* GaAl3SiO8 [Cm]: HSE06 (remark: doubtful: it includes the strain energy of another functional's geometry) alloy formation enthalpy from the C2/m parent compounds Al4SiO8 and Ga4SiO8 10.40 meV atom⁻¹